Simulation summary

According to PET-OMAD-S+D3(BJ) (machine-learned potential), IrKS2 in R3m, no. 160 (uniaxial strain ∥ [0001]: -1.5%) (remark: without LO-TO splitting) has a highest zone-center phonon of 354 cm⁻¹.
According to r²SCAN+D3(BJ), ordered AlTe0.25Se0.25S0.5 in R3m, no. 160 (under an applied pressure of 1 GPa) (remark: without LO-TO splitting) has a highest zone-center phonon of 477 cm⁻¹.
At the r2SCAN meta-GGA level, Ga3P2Bi in P3m1, no. 156 (remark: without LO-TO splitting) shows a highest zone-center phonon of 356 cm⁻¹.
At the HSE06 hybrid DFT level, TaLaBa2O6 in C2/m, no. 12 (under an applied pressure of 5 GPa) (remark: without LO-TO splitting) shows a highest zone-center phonon of 822 cm⁻¹.
At the r2SCAN meta-GGA level, ordered In0.25Ga0.625Al0.125N in P3m1, no. 156 (remark: without LO-TO splitting) shows a highest zone-center phonon of 791 cm⁻¹.
At the DFT (PBEsol) level, Al8CoFeHf2 in I4/mmm, no. 139 (remark: without LO-TO splitting) shows a highest zone-center phonon of 424 cm⁻¹.
According to r2SCAN meta-GGA, LaAg2Ca in Fm-3m, no. 225 (remark: without LO-TO splitting) has a highest zone-center phonon of 165 cm⁻¹.
At the PET-MAD-S 1.6 (machine-learned potential) level, IrKRb2Cl6 in I4/m, no. 87 (remark: without LO-TO splitting) shows a highest zone-center phonon of 338 cm⁻¹.